Sc₂RuCu (#225) | r2SCAN meta-GGA | magnetic moment 0.00 μB per atom